Pt5S3Se6Te in P3m1 / HSE06+D3(BJ) / DOS near E_F (about ±0.4 eV) 0.186 states/eV per atom
FrAlGe in P4/nmm / r²SCAN-L (remark: doubtful) / DOS near E_F (about ±0.4 eV) 0.158 states/eV per atom
PrZn3P3 in P6_3/mmc / HSE (remark: doubtful: the cells may be in different spin or electronic states, so their differences needn't come from the stated change) / DOS near E_F (about ±0.4 eV) 0.347 states/eV per atom / spin polarization near the Fermi level 85.58 % / largest local spin magnetic moment μ_spin 2.056 μB
La2Pd6Sn in P-3, neutral La self-interstitial, 27-atom host supercell / r²SCAN+SOC (remark: doubtful: the average over energy may be far from the value at the Fermi level itself, and can even change the other way) / DOS near E_F (about ±0.4 eV) 0.481 states/eV per atom
Zr2Ti6Si7Ge in Cm, neutral Ti vacancy (site 4 of 5), 32-atom host supercell / r²SCAN+SOC / DOS near E_F (about ±0.4 eV) 0.425 states/eV per atom
Hf2V3Rh in R-3m, neutral Rh antisite on the Hf site, 24-atom host supercell / HSE03 / DOS near E_F (about ±0.4 eV) 0.769 states/eV per atom
In4Se3S2 in C2/m / HSE / DOS near E_F (about ±0.4 eV) 0.209 states/eV per atom
La6Ru6ZnCd2 in Immm / BEEF-vdW / DOS near E_F (about ±0.4 eV) 0.844 states/eV per atom
Sc4RhPdGa2 in R-3m, substitutional Y impurity at the Sc site (next to 4 Ga, 3 Pd and 1 Rh), 1 of 16 replaced / r²SCAN / DOS near E_F (about ±0.4 eV) 0.575 states/eV per atom
fluorite-type PtSn2 in Fm-3m, substitutional Nb impurity at the Sn site, 1 of 16 replaced / TM / DOS near E_F (about ±0.4 eV) 0.402 states/eV per atom
Cu3AsTe4 in Pmn2_1 / r²SCAN / DOS near E_F (about ±0.4 eV) 0.402 states/eV per atom
La4Pt3Zn in Pmm2 / HSE / DOS near E_F (about ±0.4 eV) 0.643 states/eV per atom
PdTe2 in P-3m1, Ga substituting for Pd, 1 in 9 / r²SCAN / DOS near E_F (about ±0.4 eV) 0.450 states/eV per atom
Pd14ZnAs in Amm2 / OFR2 / DOS near E_F (about ±0.4 eV) 1.119 states/eV per atom
CaPt3B in Pm, neutral B interstitial, 30-atom cell / HSE / DOS near E_F (about ±0.4 eV) 0.204 states/eV per atom
Sc4PdIn3 in P4/mmm, substitutional W impurity at the Sc site (12-fold site), 12.5% W substitution / r²SCAN / DOS near E_F (about ±0.4 eV) 0.736 states/eV per atom